First-principles data

| Formula | Space group | Case | Method | Remark | Result |
|---|---|---|---|---|---|
| CoAgCu5 | P1 | Fe substituting for Cu (next to 1 Ag, 1 Co and 10 Cu), 1 in 20 | GGA-PBEsol | doubtful | density of states within about 0.4 eV of the Fermi energy 0.702 states/eV per atom; largest atomic spin magnetic moment 2.684 μB |
| Al6 Pt2 Ta1 Ti3 | Imm2, #44 | neutral vacancy on the Al sublattice (VAl) (site 2 of 6), supercell of 24 atoms | r²SCAN | doubtful: the average over energy may be far from the value at the Fermi level itself, and can even change the other way | density of states within about 0.4 eV of the Fermi energy 0.652 states/eV per atom |
| niobium disulphide (NbS2) | Cmcm, #63 | - | rev-vdW-DF2 | - | density of states within about 0.4 eV of the Fermi energy 0.715 states/eV per atom |
| Si1 Sr1 Zn1 | P63/mmc, #194 | - | r²SCAN | doubtful: the average over energy may be far from the value at the Fermi level itself, and can even change the other way | density of states within about 0.4 eV of the Fermi energy 0.222 states/eV per atom |
| TiTaNbRh | P4mm | - | MVS | - | density of states within about 0.4 eV of the Fermi energy 0.719 states/eV per atom |
| Cu4 In3 Pb3 Ti6 | Amm2, #38 | - | r²SCAN | - | density of states within about 0.4 eV of the Fermi energy 0.639 states/eV per atom |
| HfWSi | Pnma | neutral Si vacancy, 24-atom cell | GGA-PBEsol | - | density of states within about 0.4 eV of the Fermi energy 0.447 states/eV per atom |
| Fe1 Ni2 O4 | Fd-3m, #227 | Ni-site Mg (MgNi), doped with 25% magnesium | GGA-PBEsol | doubtful: two programs disagree under PBEsol | density of states within about 0.4 eV of the Fermi energy 0.483 states/eV per atom; total magnetization of the cell 5.999 μB; largest atomic spin magnetic moment 3.494 μB |
| Hf1 Mo1 N2 | P-6m2, #187 | neutral N-on-Mo antisite defect (NMo), supercell of 32 atoms | r²SCAN | - | density of states within about 0.4 eV of the Fermi energy 0.368 states/eV per atom |
| La2 Pt5 Zn5 | Pmmm, #47 | Pt-site Ag (AgPt) (next to 6 Zn), 1 out of 10 | GGA-PBEsol | - | density of states within about 0.4 eV of the Fermi energy 0.485 states/eV per atom |
| Ge4 Hf1 Ni6 | P-6m2, #187 | Ni-site Fe (FeNi) (11-fold site), 1 out of 18 | HSE12s | - | density of states within about 0.4 eV of the Fermi energy 0.336 states/eV per atom |
| Cu1 Ge1 Ti1 | I4/mmm, #139 | Ge-site Al (AlGe), 1 out of 18 | r2SCAN+D3(BJ) | - | density of states within about 0.4 eV of the Fermi energy 0.415 states/eV per atom |
| AlB2-type magnesium diboride | - | - | r²SCAN | - | density of states within about 0.4 eV of the Fermi energy 0.214 states/eV per atom |
| Al6 Co1 Cu4 Ni1 | P2/m, #10 | - | GGA-PBEsol | doubtful | density of states within about 0.4 eV of the Fermi energy 0.282 states/eV per atom |
| Cu1 Ni1 Sb2 Sr2 | P-6m2, #187 | Ni-site Co (CoNi), 1 out of 4 | AM05 | doubtful | density of states within about 0.4 eV of the Fermi energy 0.504 states/eV per atom |
| B1 Co2 La1 P1 | I4mm, #107 | neutral vacancy on the P sublattice (VP), supercell of 25 atoms | GGA-PBEsol | - | density of states within about 0.4 eV of the Fermi energy 0.648 states/eV per atom |